Calculated properties

V_O in a-InGaZnO4 (cooling rate 270 K/ps), simulation cell of 168 atoms, sample ID 4 / HSE06 (relaxed in HSE06) (remark: a learned potential made the glass; not checked against measurements; corrected for the glass's own relaxation) / long-range migration barrier from the deepest site (charge +2): 1.80 eV